Q: What does PBEsol + non-self-consistent spin-orbit coupling on rescaled r2SCAN geometries give for a free-standing [110] NW (diameter 0.63 nm) of Os₂Al₃ in I4/mmm (modeled as a periodic Al₆Os₄ cell of 10 atoms) (remark: functionals differ widely on its moments)?
A: The electronic density of states at the Fermi energy, N(E_F) is 0.745 states/(eV atom).

Task: estimate the ωB97X-D3(BJ) result for an intermediate of the gas-phase oxidative addition Rh(MeCp) + GeH4 → RhH(GeH3)(MeCp) (2S + 1 = 3, old and new bonds coexisting).
Answer: S − ΣS(free reactants) at 298 K, 1 bar -133.8 J/(mol K), Hirshfeld charge of the first reactant fragment 0.11 e and spin density summed over the first reactant's atoms 1.86

Q: What does harmonic transition-state theory on rev-vdW-DF2 give for Al(CH₂CHCH₂)I₂(a) → Al(CH₂CHCH₂)I(a) + I(a) on the Al-terminated (101̄1) face of Ni₂Al₃ (remark: this method missed its lab check on barriers)?
A: The log10 of the forward rate coefficient in s⁻¹ at 200 °C is 8.9, the log10 of the forward rate coefficient in s⁻¹ at 300 °C is 9.7, the log10 of the forward rate coefficient in s⁻¹ at 400 °C is 10.3, the log10 of the reverse rate coefficient in s⁻¹ per surface site at 300 °C, for unit coverages of the reacting species is 6.2 and the log10 of the reactive sticking coefficient at 300 °C is 0.0.

Q: What does ωB97M-V//ωB97X-D3(BJ) give for the gas-phase dissociation Ti(NHMe)(NMe2)3⁺ → Ti(NMe2)3⁺ + NHMe (remark: not checked against measurements)?
A: The dissociation energy (T = 0 K) is 2.39 eV.